First-principles data

A thin (112̄0)-oriented layer of LiCeCu₂P₂ (around 8 angstroms thick, outermost cerium swapped out for yttrium) was studied in HSE06, where its E_vac − E_VBM equals 3.98 eV.
Within HSE06+D3(BJ), a two-dimensional crystal of Pt₃PdSe₈ (R3̄m) (2-layer stack) is found to have an E_vac − E_VBM of 5.66 eV.
A (101) slab of SrB₂C₂ (I4/mcm) (8.9-Å-thick slab) was studied in HISS, where its E_vac − E_VBM equals 4.18 eV.
Within HSE06, a (001) slab of TlTaSe₃ (Pnma) (22.1-Å-thick slab) is found to have an E_vac − E_VBM of 5.48 eV.